Simulation summary

amorphous Ga-Zn-O with Ga:Zn = 1:1, O atom (neighbours Ga at 1.83 Å (which has 4 O), Ga at 1.88 Å (4 O), Ga at 2.11 Å (5 O)), quenched sample no. 7, free of defects, convolved with a 1 eV broadening function, energies calibrated on the observed peak of ZnO / r2SCAN with half a core hole (remark: not checked against measurements; a learned potential made the glass) / peak cross-section of the O K-edge absorption (1st of 3 peaks) 1.24 Mb / peak cross-section of the O K-edge absorption (2nd of 3 peaks) 0.78 Mb / peak cross-section of the O K-edge absorption (3rd of 3 peaks) 0.42 Mb
MoOF₄ + Si₂Cl₆ → MoO(SiCl₃)F₃ + SiCl₃F (silylation, gas phase) / ωB97M-V//ωB97X-D3(BJ) (remark: not checked against measurements) / activation enthalpy at 298 K (from separated reactants, singlet path) 145.7 kJ/mol
a-SiO₂ with 4.1 OH/nm², etch step (*O)3Si(OH) + HCl(g) + H2O(g) → (*O)3SiCl + H2O(g) + H2O(g) (HCl replacing OH, with H2O as the proton's relay), Si site with initial Si–O bond lengths of 1.59, 1.61, 1.64 and 1.65 Å, cell area 1.45 nm² / r2SCAN+rVV10 (remark: a proton is already shared or passed in the adsorbed state; one patch of a glass that a learned potential made; one site of one small amorphous model; the surface is metastable, as it has a lower form) / zero-point correction to the co-adsorption energy of both molecules before reaction 0.14 eV
4H-SiC, defect pair of a missing silicon atom and vanadium at the silicon position, first defect on the hexagonal (h) and second on the cubic (k) Si site, net magnetic moment 2 μB when the charge is -1 and 1 μB when it is -2 / DD-r2SCAN (remark: the spin is unsure; a lower electronic state was found; such values missed their lab check) / vertical emission energy if radiative (electron capture at charge -1) 0.59 eV / vertical photoionization energy (electron release from charge -2) 1.41 eV / vertical emission energy if radiative (hole capture at charge -2) 2.09 eV / vertical photoionization energy (hole release from charge -1) 2.91 eV